Computed values

6R-CaSi2 (11-20) in R-3m, 5.8-Å-thick slab by DFT (PBEsol) → average nearest-neighbor distance ⟨dNN⟩ 2.546 Å, slab thickness between the outermost nuclei 4.278 Å, minimum nearest-neighbour distance 2.338 Å
Fe1 Ge2 Ni1 (010) in Pmn2_1, 10.9-Å-thick slab by DFT (PBEsol) (remark: doubtful) → average nearest-neighbor distance ⟨dNN⟩ 2.336 Å, slab thickness between the outermost nuclei 10.22 Å, minimum nearest-neighbour distance 2.306 Å